formula  case  theory  remark  m_opt,a of the pristine host under rigid-band electron doping to the same carrier concentration [m0]  rigid-band optical effective mass of the undoped host along the b axis at the same electron density [m0]  optical effective mass for E ∥ c (pure host, rigid bands, equal electron count) [m0]
MgZnO2 (Pmc21) with H on 3.12% of the O sites (1.3×10²¹ cm⁻³)  ordered alloy, periodic array of neutral dopants, site beside 2 Mg and 2 Zn, at the undoped r2SCAN lattice, site symmetry m, no spin-orbit coupling  TASK on r2SCAN geometries  the same calculation in HSE06 missed its lab check; another form is close in energy, and other methods may prefer it  0.502  0.531  0.513